Computed values

Formula	Space group	Case	Theory	Remark	Result
(0001) surface of ruthenium with every fcc hollow occupied by one hydrogen atom	-	Ru atom (bonded to 4 O) of intact adsorbed RuO4, coverage 0.99 per nm²	PBEsol ΔSCF on r2SCAN+rVV10 geometries	its lab check passed, but had no case like this; at best metastable, as a reacted form is lower; less sure for a transition metal in a compound	binding energy Eb of the ruthenium 3d5/2 level with respect to the Fermi energy after calibration to one experimental line 283.11 eV; Ru 3d5/2 relative binding energy (substrate line set to zero) 3.12 eV
the gas-phase dissociative ionization e⁻ + B(CF3)Cl2 → BCl2⁺ + CF3 + 2 e⁻	-	-	CCSD(T)//ωB97X-D3(BJ)	not checked against measurements	0 K thermochemical threshold energy 11.65 eV
cod adsorbed on Si-terminated PtSi(011) (axes b < a < c)	-	cod: 1,5-cyclooctadiene	r2SCAN+rVV10//rev-vdW-DF2	the same calculation in rev-vdW-DF2 missed its lab check	E_ads (negative if bound) -2.31 eV; formation energy w.r.t. CH4(g) + H2(g) 6.90 eV
electron-induced cleavage of a free Mo(C4H6)(CO) molecule into neutral Mo(C4H6), the CO⁺ fragment ion and 2 outgoing electrons	-	ligand: butadiene	r2SCAN-D4//ωB97X-D3(BJ)	not checked against measurements; a ground state's spin is unsure	0 K thermochemical threshold energy 16.22 eV
gaseous CoMe(CO)3	-	name: tricarbonyl(methyl)cobalt	ωB97M-V//ωB97X-D3(BJ)	not checked against measurements; the double hybrid and the other functionals disagree; a ground state's spin is unsure	first vertical ionization energy 7.48 eV; adiabatic ionization energy (AIE) 7.05 eV; VEA 0.77 eV; AEA 1.47 eV
Si2N2O	Cmc21	B on Si's site, charge 0, spin 1/2, about C1 symmetry, nucleus: O with 1 B at 1.45 Å and 1 Si at 1.62 Å, 2.45 Å from the atom with the most spin	r2SCAN on HSE06 geometries	-	nuclear quadrupole coupling constant of ¹⁷O -6.01 MHz; site spin magnetisation (Voronoi-cell integration) 0.052 electrons
the bcc Mo(110) / Pnma Ru2Si(010) junction	-	listed from the bottom up, matched at 11:2 surface cells, strained by up to 0.4%, each crystal's close-packed rows turned from the last one's by 6°	r2SCAN + Landauer transport	this method missed its lab check on sharp joins of pure metals; an idealized interface; may not be converged; it has moments that may be an artifact	specific resistance 1.46 fΩ m²; mean reflection coefficient for electrons arriving from the bottom Mo layer 66.0 %; mean reflection probability, electrons incident from upper Ru2Si 48.0 %; Landauer conductance divided by cross-sectional area 0.3914 ×10¹⁵ S/m²
single Sb atom on Se-deficient freestanding monolayer InSe, one Se atom removed from the top surface	-	at the transition state for passing through	r2SCAN+rVV10	-	atom height above the monolayer mid-plane -2.27 Å; Bader charge of Sb -0.09 e; m_Hirshfeld(Sb) 0.14 μB; total magnetic moment 1 μB; shortest Sb–Se distance d_min 2.54 Å; shortest Sb–In distance d_min 2.74 Å
amorphous TiO2 with 4.1 OH per nm²	-	tricarbonyl(1,3-cyclohexadiene)ruthenium adsorbed, 1.46 nm² cell, gas at 10 Pa	transition-state theory on optB88-vdW//r2SCAN+rVV10	not checked against measurements; one patch of a glass that a learned potential made	log₁₀ of the equilibrium fractional surface coverage of the undissociated molecule at 250 °C, reactions excluded -4.2
a-SiO2 slab with 4.1 surface OH per nm²	-	reaction O-H* + Ru(cymene)(chd) → O-Ru(cymene)(chd·H)* (Ru(cymene)(chd) = (1,3-cyclohexadiene)(p-cymene)ruthenium) at a full inhibitor layer of bis(dimethylamino)dimethylsilane (bound by SiMe2(NMe2)2 + H* → SiC4H12N* + C2H7N; 2.1 per nm²), 1.45 nm² cell	optB88-vdW//r2SCAN+rVV10	not checked against measurements; one patch of a glass that a learned potential made; the slab has a lower form	ΔE_rxn (separated reactants → adsorbed products) 0.33 eV
CH2CH_ads → C2H2_ads + H_ads on aluminum-terminated Al3Ta(110)	-	-	harmonic transition-state theory on RPBE//rev-vdW-DF2	-	log10 k_fwd (s⁻¹) at 200 °C 0.8; log10 k_fwd (s⁻¹) at 300 °C 2.8; log10 k_fwd (s⁻¹) at 400 °C 4.3; log10 of the backward rate constant in site⁻¹ s⁻¹ at 300 °C and unit coverages 9.2
substitutional nitrogen impurity (N_O) in amorphous InGaZnO4 prepared by melt quenching at 3 K/ps	-	at an O site originally bonded to Ga at 1.85 Å, Zn at 2.03 Å, Zn at 2.07 Å, Zn at 2.09 Å	HSE06 (relaxed in HSE06)	a learned potential made the glass; not checked against measurements, and a related check on crystals missed; one site in one model; includes a lasting rearrangement of the glass	Ec − ε(0/−) 1.11 eV; ε(0/−) − Ev 1.59 eV
WC-type tantalum(III) nitride	-	diffusion of interstitial boron, path: the lowest for long-range travel within one plane	DFT-r2SCAN	a rival form or path lies close; not checked against measurements	lowest principal value of the elastic dipole difference, saddle point minus orientation-averaged ground state (positive = expansive) -22.5 eV; middle principal value of the elastic dipole difference between the transition state and the orientational average of the ground state, positive for expansion -3.2 eV; largest eigenvalue of ΔPij = Pij(saddle) − ⟨Pij(ground state)⟩ averaged over orientations (positive for lattice expansion) 7.0 eV
amorphous In-Ga-Zn oxide (In:Ga:Zn = 1:3:2)	-	In atom (neighbours O at 2.14, 2.24, 2.25, 2.28, 2.28 and 2.30 Å; nearest metal In at 3.33 Å; 5.19 Å from the defect) at an O vacancy holding one H (charge 0; as H on metal; the missing O was bonded to 2 Ga and 1 Zn; nearest metals Ga at 1.8 Å, Ga at 1.9 Å, Zn at 2.6 Å, Ga at 3.5 Å and Zn at 3.6 Å)	DFT-r2SCAN	a learned potential made the glass; this form is never the stable one in HSE06	l = 0 component of the spin population in the atom's PAW augmentation sphere 0.002 electrons; l = 1 projected spin population in the atom's PAW augmentation sphere 0.000 electrons; atomic d spin population ρd within the PAW radius 0.000 electrons
direct CO dissociation (CO* → C* + O*) on O-covered Rh(211) with 7.5 O adatoms per nm² before reaction	-	1.07 nm² cell	optB88-vdW//rev-vdW-DF2	not checked against measurements; the layer rearranges into a higher form than its reference, and a lower one may exist	reaction energy for separately adsorbed reactants and products 1.58 eV
a-Ta2O5 slab with 4.7 surface OH per nm²	-	reaction MoOCl4 → MoOCl3* + Cl* (with one of the surface's O pulled off it and onto the Mo), 1.27 nm² cell	r2SCAN+rVV10	this method missed its lab check on barriers; a lower path may exist; one patch of a glass that a learned potential made; the slab has a lower form	apparent activation energy relative to the separated reactants -1.24 eV